Calculations on the gas-phase dissociative electron attachment e⁻ + Nb(NtBu)(OH) → Nb(OH)⁻ + NtBu with PBE0-D3(BJ)//ωB97X-D3(BJ) (remark: not checked against measurements; a ground state's spin is unsure) yield a thermochemical threshold at 0 K of 4.60 eV.
With r²SCAN-D4//ωB97X-D3(BJ), we obtain for the gas-phase dissociative ionization e⁻ + NiOBr → NiBr⁺ + O + 2 e⁻ (remark: not checked against measurements; a ground state's spin is unsure) a thermochemical threshold at 0 K of 12.73 eV.